Simulation summary

Ir1 Mn1 Ni1 V1 [Pmmm, orthorhombic] (-2% [100] uniaxial strain) was studied in PBEsol+DMFT, where its maximum PM-phase persistent d-shell moment equals 2.205 μ_B and its largest equal-time local magnetic moment of any d shell equals 2.845 μ_B.

Pt3 Ru2 [R-3m, rhombohedral] (+2.4% isotropic strain within the (0001) plane) was studied in PBEsol, where its volume equals 14.8 A^3/atom.